DFT results

1. initially bare W(110), then modified (added H: 4.7 per nm²), recoil ejection of W from the surface, kick along the outward normal to the W atom, which has 10 W-W and 2 W-H bonds to the surface and lies 1.11 Å below the highest atom, 0.85 nm² cell at 0 K, one trajectory after a recoil of 11.54 eV: r²SCAN molecular dynamics maximum restoring force on the W atom 3.92 eV/Å, height of the W atom above its initial position when the force peaks 1.82 angstrom, polar emission angle as the W comes clear of the surface 32 deg, in-plane Ek of the W recoil as it escapes the surface 0.20 eV, lattice kinetic energy as the departing W atom clears the slab 0.55 eV, maximum substrate atom displacement at the moment of W escape 0.34 angstrom